First-principles data

r2SCAN+rVV10 shifted to the HSE06 gap predicts that Sr4PI5 in C2/m has a direct absorption onset at α = 1 μm⁻¹ of 2.82 eV, a calculated absorption onset relative to the band gap of 0.06 eV, a direct absorption onset at α = 10 μm⁻¹ of 3.39 eV, a linear absorption coefficient (direct transitions, 589 nm) of 0.00 per μm and a η_max of an ideal 0.5 μm thick solar cell (direct transitions only) of 6.5 %. r2SCAN+rVV10 gives In2Po3 in Imm2, no. 44 an occupation n_5s per In atom of 1.2, an occupied In 5s band centre relative to EF of -6.02 eV, an occupation n_5p per In atom of 1.7, an occupied In 5p band centre relative to EF of -4.31 eV, an occupation n_6p per Po atom of 4.2 and an occupied Po 6p band centre relative to EF of -2.75 eV. r2SCAN gives the Hf-Ni-Zn compound Hf3Ni2Zn in P4/mmm, no. 123 a plasma energy of 4.07 eV, an rms electron group velocity at EF of 3.50 ×10⁵ m/s, a ρ0λ product of 11.0 ×10⁻¹⁶ Ω m², a ħω_p,min of 3.84 eV, a largest principal plasma frequency of 4.18 eV and a ρ × λ (best axis) of 10.8 ×10⁻¹⁶ Ω m². r2SCAN gives the La-Pd-Tl compound LaPdTl in P-62m, no. 189 a compression modulus of 79 GPa.